Compound & Space group & Method & Remark & Energy of mixing from CaF2 and PbF2 in the Fm-3m structure [meV/atom] \\
\hline
tetragonal CaPbF4 & P4/mmm, tetragonal & RPA@r²SCAN & - & 25.38 \\
CaPb3F8 & Pm-3m & HSE12 & doubtful: it includes the strain energy of another functional's geometry & 14.09 \\